We ran r2SCAN with semicore states on a Ga atom (bonded to 5 O at 1.89 to 2.02 Å) (the higher in coupling of 2 such) in non-crystalline Ga<sub>2</sub>O<sub>3</sub> (defect-free quenched configuration #5) (remark: such values missed their lab check; a learned potential made the glass) and found that its ⁷¹Ga NMR quadrupolar coupling parameter C_Q is 17.6 MHz. We ran r2SCAN with semicore states on a Ga atom (bonded to 4 O at 1.82 to 1.89 Å) (the 3rd highest in coupling of 4 such) in amorphous InGaO_x (In/Ga = 1/5) (defect-free quenched configuration #4) (remark: such values missed their lab check; a learned potential made the glass; the sign means little, as η is near 1) and found that its ⁷¹Ga NMR quadrupolar coupling parameter C_Q is 14.7 MHz. When a Ga atom (bonded to 4 O; 3.34 Å from the defect) at an O vacancy holding two H (charge 0; as two H on metals; the missing O was bonded to 2 Ga and 2 Zn; nearest metals Zn at 1.7 Å, Ga at 2.0 Å, Ga at 2.2 Å, Zn at 2.4 Å and Zn at 3.5 Å) in amorphous Ga-Zn oxide (Ga:Zn = 2:1) is calculated with r2SCAN (remark: such values missed their lab check; a learned potential made the glass), the ⁷¹Ga NMR quadrupolar coupling parameter C_Q is 25.0 MHz and the quadrupole asymmetry parameter η is 0.11. When a Ga atom (bonded to 5 O; to 4 O without the defect; 3.61 Å from the defect) at interstitial H (charge +1; as a hydroxyl; nearest metals Ga at 2.3 Å, Ga at 2.4 Å, Ga at 2.7 Å, Ga at 2.9 Å and Ga at 3.1 Å) in amorphous GaZnO_x (Ga/Zn = 5/1) is calculated with HSE06 on r2SCAN geometries (remark: such values missed their lab check; a learned potential made the glass), the ⁷¹Ga NMR quadrupolar coupling parameter C_Q is -17.7 MHz.